Calculated properties

Q: What does r2SCAN+rVV10 give for the band of the skeletal bend at CH bonded to two C and Hf (the lower in wavenumber of 2 such; 4 modes per cell) at the reacting site after the step O-H* + HfCp2Cl2 → O-Hf(C5H5)2Cl* + HCl on hydroxylated (101) face of α-cristobalite SiO₂ with 4.9 OH nm⁻² present as single silanols (1.6 nm² per periodic cell) (remark: such values missed their lab check in r2SCAN+rVV10; the product may have lower forms)?
A: The lowest harmonic frequency in the band is 620 1/cm and the max. harmonic freq. in the band is 639 1/cm.